Simulation summary

r²SCAN-D4//ωB97X-D3(BJ) run on gas-phase oxidative addition Rh(EtCp) + SiH4 → RhH(EtCp)(SiH3) (remark: the same calculation in ωB97M-V missed its lab check on activation energies) finished: ΔHTS (T = 298 K, triplet, step 2/2, rel. to separated reactants) = -111.9 kJ mol⁻¹
r²SCAN-D4//ωB97X-D3(BJ) run on the gas-phase ligand exchange Rh(MeCp)(chd) + AlH3 → RhH(chd) + AlH2(MeCp), chd: 1,3-cyclohexadiene (remark: not checked against measurements; one step's saddle wasn't found in DFT) finished: TS enthalpy at 298 K relative to separated reactants (singlet pathway, step 1 of 2) = -2.1 kJ mol⁻¹